an O vacancy near the interface of amorphous HfO2 on amorphous Al2O3 (1.0 Å into the amorphous Al2O3 from interface 2, at a site bonded to 2 Al + 1 Hf) was studied in HSE (remark: one site in one model; not converged with the cell's size; a lower structure may be missing; this method missed its lab check), where its transition level above valence band of amorphous HfO2 (+2/0) equals 3.77 eV, its transition level below conduction band of amorphous HfO2 (+2/0) equals 1.78 eV, its transition level above valence band of amorphous Al2O3 (+2/0) equals 3.57 eV and its transition level below conduction band of amorphous Al2O3 (+2/0) equals 1.87 eV. Within r²SCAN, interstitial H near the interface of amorphous HfO2 on amorphous SiO2 (5.5 Å into the amorphous HfO2 from interface 2, bonded to 1 O at charge +2, bonded to 3 Hf at charge -1) (remark: one site in one model; the same calculation in HSE06 missed its lab check) is found to have a transition level above valence band of amorphous HfO2 (+1/-1) of 3.16 eV.